DFT results

Crystal, Space group, observed, Theory, Remark, Highest-frequency Γ mode without LO–TO splitting [cm^-1]
tetragonal NaMnSb, #129, -, r2SCAN, without LO-TO splitting, 213
orthorhombic Ca2MnGaS5, #36, -, r2SCAN, without LO-TO splitting, 409
Bi12CoO20 sillenite, -, -, r2SCAN+U, without LO-TO splitting, 647
TlAsF6, R-3, -, r2SCAN, without LO-TO splitting, 665
triclinic Sc2Te5O13, #2, -, r2SCAN+rVV10, without LO-TO splitting, 814
RbMo(SO4)2, P-3, -, r2SCAN+U, without LO-TO splitting, 1283
α-HgI2, P42/nmc, "highest zone-centre phonon = 144 cm⁻¹ (red, single crystal, B1g mode; some weaker modes not observed, Raman)", r2SCAN+rVV10, without LO-TO splitting, 136
orthorhombic Sr2BiInS5, #36, -, r2SCAN+rVV10, without LO-TO splitting, 363
tetragonal PdCrSnO6, #102, -, r2SCAN, without LO-TO splitting, 759
cubic Sm2Tc2O7, #227, -, r2SCAN, without LO-TO splitting, 722
cubic Cu6SnO8, #225, -, r2SCAN, without LO-TO splitting, 596
C8H10N4NiO6S2, P-1, -, r2SCAN+rVV10, without LO-TO splitting, 3526